We ran r2SCAN+rVV10 on a surface Ta atom (bonded to H and 10 Ta, and to Ge of the adsorbate; 0.1 Å above the adsorbate-free surface's top heavy atom; one of 2 alike) beside reacted GeH4 (split into GeH (on Ta) and 3 × H (on Ta)) on pristine Ta(110) (adsorbate coverage of 0.81 per nm²) (remark: other products may be lower) and found that its bond length Ta-H is 2.02 Å, its shortest bond length Ta-Ta is 2.76 Å, its longest bond length Ta-Ta is 3.59 Å and its bond length Ta-Ge (to the adsorbate) is 2.56 Å.